First-principles data

Task: estimate the r2SCAN result for Ag migration by the vacancy mechanism in Pd2Si (P-62m) (on Pd's site, paired with a vacancy of Pd) (remark: this method missed its lab check).
Answer: activation energy of diffusion at a fixed vacancy concentration 1.20 eV

Task: estimate the rev-vdW-DF2 result for SiCl4* → SiCl3* + Cl* on Br-precovered, Si-terminated tetragonal MoSi2(112) (6.5 Br/nm²) (1.24 nm² cell) (remark: this method missed its lab check on clean surfaces' barriers; the surface itself rearranges; the layer has a lower arrangement that the search missed; the layer rearranges into a higher form than its reference, and a lower one may exist).
Answer: activation barrier from the adsorbed reactant 1.82 eV

Task: estimate the r2SCAN result for P-site-doped AlP (F-43m) with 3.8×10²⁰ C atoms per cm³ (1.56% of that sublattice) (periodic array of neutral dopants, at the undoped r2SCAN lattice, site symmetry -43m) (remark: not checked against measurements).
Answer: mean nearest-neighbor distance of C 2.012 Å, displacement of C from the lattice site 0.00 Å and mean nearest-neighbor distance of the replaced atom in the undoped host 2.372 Å

Q: What does LAK + Landauer transport give for Ru at the Σ3 (111)[1-10] STGB in bcc W (substituting for W, 2.87 solute atoms per nm²) (remark: the same calculation in r2SCAN missed its lab check on pure metals' clean boundaries; the functionals differ widely on the added resistance; may not be converged)?
A: The specific resistance added to the clean boundary's is 0.13 fΩ m², the specific resistance is 1.80 fΩ m², the mean electron reflection probability is 57.0 % and the Landauer conductance per area is 0.3163 ×10¹⁵ S/m².

Task: estimate the r2SCAN result for a tin-on-silicon substitution complexed with a sulfur-on-oxygen substitution in quartz (SiO2) (P3221) (net spin 0 μB at charge +2 and 1 μB at charge +1, in a metastable form at charge +1) (remark: it has rearranged away from the named sites; one charge is never the lowest (negative U)).
Answer: mass-weighted displacement ΔQ between the charge states (+2/+1) 7.90 amu^½ Å and largest displacement of an atom between the charge states (+2/+1) 0.73 Å

Task: estimate the HSE06 on r2SCAN+rVV10 geometries result for 2H-phase MoS2 (P63/mmc) with 3.12% Ta-for-Mo substitution (dopant concentration 5.8×10²⁰ cm⁻³) (bulk layered crystal, periodic array of neutral dopants, at the undoped r2SCAN+rVV10 lattice, no spin-orbit coupling) (remark: this method missed its lab check).
Answer: calculated change in the band gap on doping (between the host-like band edges) -0.089 eV

Task: estimate the ωB97M-V with measured sublimation enthalpies and rev-vdW-DF2's formation energy of the solid result for the reaction 3/2 [RhCl3]2(g) + 7/2 Si2H6(g) → Rh3Si4(s) + 3 SiHCl3(g) + 9 H2(g) (remark: this method missed its lab check).
Answer: reaction enthalpy at 298 K -21.23 eV

Q: What does HSE06 on r2SCAN geometries give for N dopant on the Si sublattice at the C core of the 90° Shockley partial on the basal plane in SiC (P63mc) (4H polytype, Burgers vector 1/3⟨1-100⟩, line along ⟨11-20⟩, glide plane (0001), core structure: glide set, with the double-period reconstruction, one defect per 12.3 Å of line) (remark: the same calculation in r2SCAN missed its lab check in Si)?
A: The binding energy to the dislocation (positive if they attract, Fermi level 0.49 eV above the valence band) is 1.60 eV and the binding energy to the dislocation (positive if they attract, Fermi level 2.91 eV above the valence band) is 1.97 eV.